When a neutral Mo-on-W antisite (next to 3 Se and 3 Te) in W3MoSe4Te4 [P-6m2] (48-atom cell, from the pure elements) is calculated with LDA (remark: doubtful: it includes the strain energy of another functional's geometry), the defect formation energy is -0.5 eV.
We ran SevenNet-l3i5 (machine-learned potential) on Zr substituting for Sc in rock-salt ScN [Fm-3m] (1 in 16) and found that its substitution energy E_sub is 0.0 eV.
When a neutral Mo antisite on the W site (Mo(W)) in B2 WMo [Pm3̄m, #221] (32-atom cell) is calculated with r2SCAN, the avg. 1NN radial relaxation around the defect (+ outward, − inward) is -0.002 Å and the maximum change in position of a host atom is 0.002 Å.
When the (110) surface plane of Y₅PtTe₄ [I4/mmm, #139] (8.9 Å film) is calculated with HSE06, the WF is 3.1 eV.
We ran rVV10 on a two-dimensional (2D) nanosheet of PtV₂Se₆ [C2/m, #12] (2 layers) and found that its DOS near EF (about ±0.2 eV) is 0.388 states/eV per atom, its spin polarization ratio near the Fermi energy is 44.39 % and its maximum local spin moment is 1.157 Bohr magnetons.
We ran HSE06 on the (110) surface plane of CaY₂Ru [P4/mmm, #123] (12.0 Å film) (remark: doubtful: it includes the strain energy of another functional's geometry) and found that its E_surf is 1.0 J m-2.
We ran HISS on Pt₅Pd₃ [R3̄m, #166] and found that its DOS near EF (about ±0.4 eV) is 1.097 states/eV per atom.
When the (100) surface plane of Mg₂Ru₂P [P4/mbm, #127] (6.0 Å film) is calculated with PBEsol, the E_surf is 2.0 J m-2.
When a neutral vacant Cr site (Va(Cr)) in LuCr₄Al₈ [I4/mmm, #139] (26-atom cell) is calculated with r2SCAN (remark: doubtful: the cells may be in different spin or electronic states, so their differences needn't come from the stated change), the DOS near EF (about ±0.4 eV) is 0.508 states/eV per atom, the spin polarization ratio near the Fermi energy is -3.68 %, the net spin magnetization integrated over the cell is 3.317 Bohr magnetons and the maximum local spin moment is 2.938 Bohr magnetons.
When TaPt₈ [I4/mmm, #139] is calculated with HSE06, the calculated VBM–CBM gap is 0.0 eV.
We ran HSE06 on KTlSe3 [Cmc21] and found that its V/N is 31 Å^3/atom.
When the (100) surface of CuInGa3 [P21/m] (11.9 Å film) is calculated with HSE06 (remark: doubtful: it includes the strain energy of another functional's geometry), the E_surf is 0.6 J m-2.
When a substitutional Pt impurity at the Ru site (Pt(Ru)) in MgLa₄Ru [F4̄3m, #216] (1 in 4) is calculated with r2SCAN+rVV10 (remark: doubtful: it includes the strain energy of another functional's geometry), the substitution energy E_sub is -1.8 eV.
When Sc₅Co₄Sn [P4/mmm, #123] is calculated with r2SCAN (remark: doubtful: it relaxed to a cell whose proportions differ from the given one's by over 8%), the elastic stiffness constant C13 is 63.20 GPa, the elastic stiffness constant C33 is 152.8 GPa, the elastic stiffness constant C44 is 60.00 GPa, the maximum local spin moment is 1.339 Bohr magnetons, the Poisson's ratio from the Hill-averaged bulk and shear moduli is 0.246 and the speed of sound (longitudinal, polycrystalline) is 5.457 km s⁻¹.
When Sc₃Mn₂IrSn₂Ge [Pm, #6] is calculated with PET-OMat-S (machine-learned potential), the bulk elastic modulus is 84 GPa.
We ran PET-MAD-S 1.6 (machine-learned potential) on Pd2CuIn [P3m1] and found that its E_form is 0.0 eV atom⁻¹.